First-principles data

Within DFT-PBEsol, In7 P6 Sb1 (R3m) is found to have a volume per atom of 26.6 Å³ per atom.

ordered Cd0.2Mg0.8S0.4Se0.6 (R3m) was studied in MACE-MPA-0+D3(BJ) (machine-learned potential), where its volume per atom equals 25.2 Å³ per atom.

Ag1 Al1 O4 Zn2 (I-42m) was studied in TPSS (remark: doubtful: it includes the strain energy of another functional's geometry), where its ΔHf equals -1.63 eV per atom.

S2 Sc3 Se2 (C2/m) (+3% equibiaxial strain in (001)) was studied in AM05, where its average DOS within approximately ±0.2 eV of the Fermi level equals 0.330 states/eV per atom.

NaRhF6 (R-3) was studied in DFT-r2SCAN, where its calculated VBM–CBM gap equals 0.00 eV.

Au1 O2 Pd1 (P2/m) was studied in DFT-HSE06, where its calculated VBM–CBM gap equals 0.00 eV.

Within vdW-DF2, Nb2TiSnS8 (P-1) is found to have an average DOS within approximately ±0.4 eV of the Fermi level of 0.408 states/eV per atom.

Within rev-vdW-DF2, Al1 Au1 Li1 Sc1 (F-43m) (remark: without LO-TO splitting) is found to have a highest optical phonon frequency at Γ of 372 1/cm.